## tetragonal PbZn4S5 (I4/mmm)
N12 results
electronic DOS in a window of about ±0.2 eV centered on the Fermi energy: 0.095 states/eV per atom

## tetragonal PtPd6Au (P4/mmm)
OFR2 results
electronic DOS in a window of about ±0.2 eV centered on the Fermi energy: 1.901 states/eV per atom

## rhombohedral Sn2Se3 (tin sesquiselenide) (R-3m), on the lattice of Sn2Te3
DFT-HSE06 results
remark: doubtful
electronic DOS in a window of about ±0.2 eV centered on the Fermi energy: 0.102 states/eV per atom

## B19 WIr, +2.25% shear strain between [001] and [100]
BEEF-vdW results
electronic DOS in a window of about ±0.2 eV centered on the Fermi energy: 0.654 states/eV per atom
Fermi velocity averaged over the Fermi surface: 5.220 10⁵ m/s
strain energy Es: 3.967 meV per atom
τ_shear: 3.708 GPa